Simulation summary

Hg5Se3Te2 (space group Cm), Ga substituting for Hg (site 3 of 3), 1 in 15 by PBEsol -> theoretical E_LUMO − E_HOMO 0.000 eV
Ga2GeO5 (space group Pnnm, orthorhombic), Cd atom occupying a Ga lattice site (6-fold site), 1 in every 8 substituted by PBEsol+D3(BJ) -> theoretical E_LUMO − E_HOMO 0.000 eV
SnCdCu2Te4 (space group I-42m, tetragonal), S atom occupying a Te lattice site, 12.5% S doping by HSE06 -> theoretical E_LUMO − E_HOMO 0.449 eV
α-tellurium dioxide (space group P41212, tetragonal), P atom occupying an O lattice site, 3.12% P doping by HSE06 -> theoretical E_LUMO − E_HOMO 1.561 eV, net magnetic moment of the simulation cell (spin only) 1 μB, maximum spin magnetic moment on a single atom 0.499 μB